* LaSbAs₂ (#8): r2SCAN+rVV10 atomic volume 26 Å³/atom